formula; case; method; Cu–O distance to the 3 nearest O neighbors [Å]; force constant k of the Cu–O stretch (3 nearest O atoms) [eV/Å²]; copper–oxygen separation for the 4th to 6th closest neighbouring oxygen atoms [Å]; bond-stretching force constant k between Cu and its 4th through 6th closest O atoms [eV/Å²]
corundum-type gallia; Ga-site Cu, charge-neutral, N↑ − N↓ = 2; PBEsol; 1.97; 4.9; 2.04; 2.9